Relaxed structures from a DFT study of interstitial Cu at the perfect screw dislocation in GaAs (F-43m)

They can include metastable forms and reference structures, such as a clean host or a free molecule. Learned potentials proposed many of the starting structures, and made any amorphous part.

The defect in the dipole's cell (As288CuGa288, net moment 1 μB), relaxed in r2SCAN:
577
Lattice="21.2493 -19.6576 2.0034 20.655 19.6576 -2.0062 0 0 16.0337" pbc="T T T"
Ga 30.104 10.232 -0.975
As 13.84 9.348 -0.756
As 27.775 9.457 -0.761
Ga 13.838 6.892 -0.679
As 25.465 6.177 -0.558
Ga 16.154 10.18 -0.6
Ga 23.123 10.262 -0.568
As 16.151 12.636 -0.571
Ga 25.429 13.562 -0.597
As 18.51 6.123 -0.502
Ga 20.819 6.965 -0.484
As 20.81 9.421 -0.53
As 23.114 12.719 -0.51
Ga 18.46 13.476 -0.479
Ga 18.54 3.671 -0.354
As 18.436 15.93 -0.337
Ga 20.736 16.784 -0.302
Ga 23.215 0.435 -0.042
Ga 40.722 0.4 0.017
As 20.658 19.233 -0.039
Ga 5.789 0.483 0.111
As 25.689 -3.667 0.405
Ga 14.122 -2.956 0.384
As 5.688 2.922 0.385
Ga 35.98 3.617 0.432
Ga 27.999 -2.82 0.493
Ga 29.967 0.505 0.568
As 33.67 2.761 0.62
Ga 8.003 3.694 0.622
As 11.853 -3.883 0.694
As 8.009 6.159 0.736
As 30.406 -6.949 0.845
Ga 11.81 -6.299 0.772
Ga 31.281 6.955 0.9
As 10.336 9.396 0.984
As 31.288 9.413 0.98
As 9.458 -6.97 1.117
Ga 10.33 6.936 1.065
Ga 32.718 -6.153 1.194
As 28.936 6.251 1.214
Ga 12.669 10.166 1.207
As 32.704 -3.677 1.271
As 12.73 2.782 1.334
Ga 28.944 3.825 1.291
Ga 26.612 10.285 1.282
As 15.02 6.086 1.371
As 17.325 9.377 1.421
As 24.294 9.456 1.42
As 26.615 12.746 1.357
Ga 14.983 13.447 1.422
Ga 7.042 -2.766 1.525
Ga 15.034 3.63 1.524
As 21.988 6.157 1.529
Ga 17.333 6.921 1.478
Ga 24.299 7 1.451
Ga 19.637 10.216 1.474
As 19.627 12.671 1.519
Ga 21.936 13.515 1.518
As 4.741 -3.637 1.58
Ga 35.028 -2.926 1.575
As 26.656 2.9 1.601
As 10.717 -0.568 1.664
As 19.707 2.85 1.689
Ga 22.006 3.702 1.676
As 21.902 15.967 1.672
As 34.906 -0.478 1.913
Ga 12.951 0.368 1.923
As 17.495 -0.456 2.031
As 24.317 -0.402 2.019
Ga 2.281 0.439 1.999
Ga 19.782 0.403 1.982
Ga 26.58 0.431 1.952
Ga 37.225 0.375 2.004
As 6.962 -0.332 2.093
As 20.005 -16.808 2.289
Ga 22.308 -15.954 2.306
As 22.189 -3.697 2.299
Ga 17.568 -2.907 2.28
Ga 24.488 -2.843 2.341
As 22.282 -13.5 2.445
As 19.918 -6.991 2.446
As 15.267 -3.754 2.407
As 37.172 2.817 2.383
Ga 4.533 3.729 2.407
Ga 17.625 -12.742 2.491
Ga 24.594 -12.664 2.519
As 17.617 -10.285 2.544
Ga 19.931 -9.446 2.494
Ga 15.277 -6.207 2.541
Ga 22.228 -6.149 2.452
As 15.309 -13.579 2.59
As 24.592 -10.206 2.55
As 26.908 -6.908 2.613
As 29.259 -3.623 2.621
Ga 10.613 -2.914 2.614
Ga 26.905 -9.363 2.684
As 9.177 3.011 2.723
Ga 12.963 -9.477 2.758
As 12.967 -7.028 2.773
Ga 29.239 -6.096 2.788
Ga 32.475 3.661 2.751
As 32.473 6.121 2.837
Ga 30.11 10.255 3.035
Ga 9.079 0.606 3.069
Ga 29.954 0.664 3.079
As 11.524 6.103 3.138
As 33.924 -7.043 3.189
Ga 8.288 -6.098 3.186
Ga 11.526 3.637 3.233
Ga 31.569 -2.913 3.324
As 30.118 3.07 3.282
Ga 13.846 6.905 3.334
Ga 27.768 7.034 3.26
As 13.84 9.361 3.256
As 27.777 9.484 3.262
As 8.315 -3.628 3.361
Ga 16.155 10.185 3.408
Ga 23.121 10.254 3.442
As 16.151 12.64 3.437
Ga 25.425 13.552 3.404
As 18.505 6.112 3.508
As 25.461 6.194 3.452
Ga 20.816 6.957 3.526
As 20.807 9.413 3.479
As 23.112 12.71 3.497
Ga 18.461 13.48 3.53
As 36.226 -3.756 3.555
Ga 3.546 -2.832 3.643
As 16.221 2.81 3.593
Ga 25.475 3.74 3.577
Ga 38.525 -2.907 3.687
As 23.174 2.891 3.701
Ga 18.532 3.657 3.661
As 18.436 15.935 3.673
Ga 20.735 16.79 3.711
As 38.463 -0.455 3.942
As 3.39 -0.393 3.984
As 20.937 -0.427 4.012
As 27.861 -0.334 3.957
Ga 16.271 0.372 3.981
Ga 23.202 0.444 3.989
Ga 33.908 0.374 4.046
Ga 40.753 0.402 3.998
As 20.652 19.239 3.984
As 13.942 -0.482 4.077
Ga 5.657 0.439 4.072
As 23.479 -16.771 4.286
Ga 18.827 -15.998 4.326
As 18.732 -3.729 4.301
Ga 21.03 -2.876 4.273
As 31.672 -0.567 4.305
Ga 18.758 -6.182 4.445
As 25.686 -3.643 4.404
Ga 14.081 -2.926 4.394
As 5.71 2.906 4.394
As 18.8 -13.542 4.473
As 25.76 -13.475 4.529
Ga 21.112 -12.698 4.458
As 21.103 -10.242 4.5
Ga 23.418 -9.402 4.538
As 16.451 -7.021 4.531
As 23.407 -6.945 4.481
Ga 27.99 -2.777 4.468
Ga 35.992 3.637 4.451
Ga 14.146 -12.756 4.641
Ga 16.456 -9.475 4.565
Ga 25.722 -6.103 4.571
As 33.688 2.789 4.634
Ga 28.074 -12.657 4.701
As 14.145 -10.305 4.712
As 28.076 -10.205 4.709
As 11.746 -3.66 4.681
Ga 7.998 3.83 4.681
As 30.411 -6.974 4.85
Ga 11.76 -6.144 4.774
As 7.987 6.251 4.759
Ga 30.403 -9.429 4.936
Ga 31.28 6.958 4.905
As 10.339 9.405 4.992
As 31.288 9.415 4.984
As 9.451 -6.941 5.135
Ga 10.333 6.949 5.071
Ga 32.764 -6.302 5.182
As 32.809 -3.883 5.24
As 28.942 6.228 5.233
Ga 12.673 10.159 5.237
Ga 28.92 3.786 5.331
Ga 26.6 10.3 5.296
As 12.722 2.734 5.373
As 15.013 6.072 5.383
As 17.324 9.374 5.429
As 24.291 9.453 5.433
As 26.598 12.749 5.373
Ga 14.988 13.439 5.439
Ga 7.061 -2.808 5.5
Ga 15.03 3.608 5.544
As 21.986 6.158 5.542
Ga 17.328 6.916 5.488
Ga 24.296 6.997 5.467
Ga 19.638 10.217 5.483
As 19.63 12.674 5.527
Ga 21.942 13.519 5.526
As 4.746 -3.653 5.581
Ga 35.079 -2.958 5.574
As 26.63 2.936 5.599
Ga 9.041 0.555 5.676
As 19.715 2.851 5.701
Ga 22.016 3.704 5.688
As 21.912 15.975 5.679
As 35.14 -0.507 5.923
Ga 26.658 0.492 5.892
As 17.509 -0.459 5.989
As 6.832 -0.388 6.025
As 24.384 -0.384 6.01
Ga 2.287 0.439 6.044
Ga 19.793 0.403 5.977
Ga 37.384 0.376 6.009
Ga 12.853 0.33 6.138
As 20.009 -16.809 6.293
Ga 22.31 -15.96 6.31
As 22.202 -3.686 6.313
Ga 17.565 -2.907 6.28
As 15.265 -3.758 6.39
Ga 24.502 -2.829 6.352
As 37.198 2.81 6.384
Ga 4.531 3.728 6.389
As 22.286 -13.506 6.451
Ga 17.631 -12.732 6.502
Ga 24.596 -12.666 6.528
Ga 19.936 -9.438 6.506
As 19.925 -6.983 6.459
Ga 15.279 -6.211 6.537
Ga 22.235 -6.141 6.463
As 15.317 -13.564 6.609
As 17.623 -10.276 6.557
As 24.587 -10.212 6.557
As 26.897 -6.935 6.612
As 29.218 -3.668 6.59
Ga 12.962 -9.474 6.733
Ga 26.905 -9.392 6.684
As 12.961 -7.021 6.721
As 9.171 2.868 6.656
Ga 29.22 -6.128 6.783
Ga 10.611 -3.013 6.828
Ga 32.449 3.652 6.758
As 32.461 6.116 6.844
As 31.66 -0.601 6.86
Ga 30.106 10.245 7.045
Ga 31.56 -3.035 7.121
As 10.698 -0.588 7.087
As 11.508 6.101 7.142
As 33.93 -7.055 7.232
Ga 8.268 -6.102 7.208
Ga 11.48 3.639 7.208
As 30.107 2.957 7.272
Ga 13.839 6.89 7.344
Ga 27.762 7.053 7.256
As 13.841 9.344 7.272
As 27.771 9.492 7.265
As 8.272 -3.647 7.402
Ga 16.154 10.178 7.419
Ga 25.429 13.561 7.424
As 18.511 6.125 7.518
As 25.466 6.191 7.466
Ga 20.821 6.967 7.537
As 20.81 9.422 7.49
Ga 23.124 10.264 7.452
As 16.152 12.633 7.452
As 23.114 12.72 7.51
Ga 18.461 13.476 7.541
As 36.231 -3.766 7.581
Ga 3.561 -2.825 7.648
As 16.244 2.817 7.609
Ga 25.488 3.735 7.617
Ga 38.528 -2.913 7.704
As 23.187 2.89 7.718
Ga 18.542 3.673 7.668
As 18.437 15.929 7.687
Ga 20.737 16.785 7.719
Ga 33.814 0.325 7.852
As 38.481 -0.465 7.992
As 3.486 -0.382 8.004
As 20.96 -0.415 8.028
As 27.733 -0.417 7.955
Ga 16.43 0.382 7.983
Ga 23.264 0.442 8.005
Ga 40.753 0.402 8.028
Ga 29.901 0.621 8.016
As 20.658 19.233 7.987
As 14.189 -0.503 8.063
Ga 5.789 0.483 8.129
As 23.475 -16.768 8.298
Ga 18.841 -15.99 8.335
As 18.73 -3.717 8.309
Ga 21.034 -2.866 8.285
As 25.689 -3.664 8.412
Ga 14.124 -2.952 8.404
As 5.688 2.922 8.403
Ga 35.981 3.606 8.442
As 18.809 -13.538 8.48
As 25.763 -13.475 8.541
Ga 21.118 -12.697 8.464
As 21.106 -10.243 8.508
Ga 23.419 -9.406 8.547
As 16.443 -7.011 8.541
As 23.407 -6.951 8.489
Ga 18.755 -6.173 8.454
Ga 28.005 -2.84 8.491
Ga 16.449 -9.468 8.575
Ga 25.72 -6.119 8.577
As 33.667 2.735 8.606
Ga 8.003 3.695 8.639
Ga 14.134 -12.741 8.651
Ga 28.07 -12.637 8.745
As 14.127 -10.278 8.72
As 28.073 -10.189 8.734
As 11.855 -3.878 8.712
Ga 11.813 -6.292 8.791
As 8.009 6.16 8.753
Ga 30.407 -9.422 8.947
As 30.404 -6.961 8.854
Ga 31.295 6.97 8.917
As 10.334 9.4 9.002
As 31.295 9.425 8.997
As 9.46 -6.959 9.136
Ga 10.329 6.939 9.083
Ga 32.732 -6.207 9.173
As 32.746 -3.751 9.199
As 28.946 6.285 9.226
Ga 12.663 10.179 9.23
Ga 28.975 3.87 9.306
Ga 26.613 10.289 9.316
As 12.728 2.785 9.352
As 15.017 6.091 9.395
As 17.323 9.38 9.443
As 24.295 9.459 9.442
As 26.615 12.748 9.383
Ga 14.974 13.451 9.439
Ga 7.041 -2.765 9.544
Ga 15.031 3.634 9.544
Ga 17.331 6.924 9.497
Ga 24.3 7.004 9.476
Ga 19.635 10.219 9.494
As 19.624 12.673 9.541
Ga 21.933 13.516 9.538
As 4.74 -3.637 9.601
Ga 35.049 -2.929 9.571
As 26.697 2.933 9.617
As 21.99 6.159 9.551
As 10.713 -0.566 9.68
As 19.714 2.852 9.71
Ga 22.015 3.704 9.699
As 21.898 15.968 9.695
As 34.956 -0.483 9.884
Ga 12.947 0.37 9.94
Ga 2.281 0.438 10.022
Ga 19.799 0.405 10.007
Ga 37.262 0.369 9.99
Ga 26.736 0.479 9.982
As 17.507 -0.452 10.052
As 24.442 -0.381 10.066
As 6.959 -0.331 10.113
As 20.01 -16.807 10.306
Ga 22.311 -15.953 10.323
As 22.216 -3.683 10.319
Ga 17.574 -2.903 10.3
As 15.272 -3.749 10.425
Ga 24.526 -2.833 10.371
As 37.17 2.809 10.397
Ga 4.533 3.73 10.425
As 22.283 -13.5 10.462
Ga 17.626 -12.743 10.507
Ga 24.594 -12.665 10.536
Ga 19.935 -9.442 10.511
As 19.928 -6.984 10.464
Ga 22.239 -6.139 10.47
Ga 30.245 0.716 10.467
As 15.309 -13.584 10.603
As 17.621 -10.283 10.56
As 24.589 -10.208 10.567
As 26.902 -6.917 10.625
Ga 15.282 -6.202 10.558
As 29.235 -3.649 10.622
Ga 10.613 -2.912 10.632
Ga 26.902 -9.37 10.699
As 9.176 3.013 10.741
Ga 32.501 3.659 10.748
Ga 12.97 -9.47 10.775
As 12.972 -7.022 10.791
Ga 29.229 -6.114 10.796
As 32.485 6.118 10.847
Ga 9.076 0.608 11.087
Ga 30.112 10.249 11.056
As 33.91 -7.026 11.215
Ga 8.289 -6.096 11.206
Ga 31.573 -2.997 11.177
As 30.161 3.018 11.242
As 11.522 6.109 11.156
Ga 11.524 3.642 11.25
Ga 27.783 7.007 11.296
As 13.831 9.379 11.282
As 27.784 9.464 11.289
As 8.315 -3.626 11.38
Ga 13.84 6.919 11.355
Ga 16.15 10.193 11.427
Ga 25.424 13.553 11.426
As 18.503 6.113 11.525
As 25.468 6.189 11.472
Ga 20.814 6.959 11.543
As 20.806 9.414 11.497
Ga 23.119 10.255 11.461
As 16.14 12.649 11.459
As 23.112 12.71 11.515
Ga 18.452 13.485 11.55
As 36.21 -3.752 11.577
As 16.219 2.81 11.608
Ga 25.492 3.735 11.603
Ga 38.512 -2.905 11.707
Ga 3.543 -2.832 11.664
As 31.782 -0.637 11.678
As 23.19 2.888 11.72
Ga 18.53 3.658 11.675
As 18.421 15.94 11.696
Ga 20.723 16.791 11.731
As 38.441 -0.455 11.968
As 3.387 -0.394 12.007
As 20.974 -0.423 12.027
Ga 16.265 0.372 11.992
Ga 23.255 0.439 12.012
Ga 33.934 0.374 12.026
Ga 40.737 0.4 12.022
As 20.635 19.239 12.009
As 13.938 -0.482 12.091
As 28.088 -0.319 12.077
Ga 5.654 0.44 12.092
As 23.48 -16.771 12.304
Ga 18.824 -15.998 12.341
As 18.742 -3.726 12.316
Ga 21.043 -2.873 12.29
As 25.72 -3.638 12.429
Ga 14.079 -2.926 12.41
As 5.71 2.908 12.412
As 18.8 -13.542 12.49
As 25.761 -13.474 12.547
Ga 21.112 -12.697 12.475
As 21.105 -10.24 12.518
As 16.455 -7.019 12.547
As 23.415 -6.941 12.499
Ga 18.764 -6.179 12.461
Ga 28.038 -2.774 12.518
Ga 35.978 3.624 12.47
Ga 16.46 -9.473 12.582
Ga 23.42 -9.399 12.555
Ga 25.732 -6.099 12.591
Ga 14.153 -12.755 12.655
Ga 28.075 -12.654 12.719
As 14.149 -10.305 12.728
As 28.076 -10.202 12.726
As 11.745 -3.661 12.698
As 33.671 2.774 12.653
Ga 7.998 3.834 12.699
Ga 11.759 -6.146 12.792
As 7.988 6.255 12.777
As 30.406 -6.961 12.867
Ga 31.281 6.931 12.922
Ga 30.402 -9.417 12.953
As 10.337 9.416 13.01
As 31.285 9.394 13
Ga 10.333 6.958 13.088
As 9.451 -6.945 13.153
Ga 32.747 -6.238 13.201
As 32.748 -3.809 13.243
As 28.966 6.128 13.247
Cu 30.207 -0.05 13.309
Ga 12.66 10.198 13.258
Ga 26.603 10.29 13.315
As 12.721 2.734 13.388
Ga 28.96 3.648 13.39
As 15.012 6.073 13.396
As 17.322 9.376 13.444
As 24.291 9.449 13.449
As 26.599 12.741 13.39
Ga 7.06 -2.808 13.518
Ga 17.326 6.917 13.503
Ga 24.296 6.992 13.483
Ga 19.635 10.218 13.498
As 19.628 12.675 13.542
Ga 14.974 13.455 13.46
Ga 21.939 13.52 13.542
As 4.746 -3.653 13.6
Ga 35.037 -2.945 13.586
As 26.635 2.903 13.623
Ga 15.028 3.608 13.557
As 21.985 6.156 13.555
Ga 9.041 0.555 13.693
As 19.712 2.85 13.711
Ga 22.014 3.703 13.699
As 21.91 15.976 13.693
As 17.503 -0.463 13.994
As 35.064 -0.501 13.971
As 6.833 -0.388 14.042
As 24.419 -0.394 14.044
Ga 19.786 0.4 13.973
Ga 37.326 0.364 14.033
Ga 26.716 0.462 13.95
Ga 2.275 0.439 14.065
Ga 12.85 0.328 14.153
As 20.002 -16.81 14.311
Ga 22.305 -15.961 14.326
As 22.209 -3.688 14.331
Ga 17.562 -2.91 14.291
As 15.263 -3.762 14.404
Ga 24.515 -2.838 14.373
As 37.185 2.805 14.405
Ga 4.529 3.729 14.406
As 22.284 -13.506 14.468
Ga 17.627 -12.738 14.52
Ga 24.596 -12.665 14.545
Ga 19.935 -9.441 14.523
As 19.926 -6.985 14.477
Ga 22.237 -6.143 14.481
As 15.313 -13.574 14.625
As 17.622 -10.28 14.574
As 24.588 -10.21 14.575
As 26.901 -6.931 14.634
Ga 15.276 -6.216 14.552
As 29.23 -3.658 14.637
Ga 12.959 -9.485 14.749
Ga 26.907 -9.388 14.702
As 12.958 -7.03 14.738
As 9.171 2.869 14.673
Ga 29.223 -6.115 14.807
Ga 10.61 -3.014 14.844
Ga 32.407 3.622 14.81
As 32.453 6.093 14.866
As 10.697 -0.589 15.104
Ga 8.267 -6.106 15.225
Ga 31.556 -2.949 15.184
As 31.584 -0.531 15.18
Ga 11.481 3.64 15.224
As 11.508 6.102 15.157
As 33.904 -7.003 15.263
Ga 27.775 7.006 15.258
As 8.272 -3.65 15.418
As 30.114 2.795 15.376
As 36.199 -3.75 15.601
As 16.242 2.813 15.621
Ga 25.48 3.721 15.637
Ga 38.502 -2.907 15.725
Ga 3.559 -2.823 15.663
As 23.173 2.885 15.726
Ga 33.754 0.353 15.939
As 38.438 -0.46 16.023
As 3.485 -0.38 16.018
As 20.924 -0.423 16.025
Ga 16.428 0.378 15.991
As 14.187 -0.506 16.076
As 27.77 -0.399 16.057
As 23.472 -16.768 16.315
As 18.721 -3.724 16.322
Ga 21.022 -2.873 16.293
Ga 18.829 -15.995 16.352
As 18.805 -13.542 16.498
Ga 21.114 -12.701 16.481
As 21.105 -10.246 16.525
As 23.406 -6.954 16.508
Ga 18.749 -6.179 16.469
As 25.763 -13.473 16.558
Ga 16.443 -9.476 16.591
Ga 23.418 -9.408 16.564
As 16.437 -7.018 16.557
Ga 25.72 -6.119 16.598
Ga 14.125 -12.755 16.668
As 14.121 -10.29 16.737
Ga 28.071 -12.633 16.763
As 28.076 -10.184 16.752
Ga 30.408 -9.412 16.968
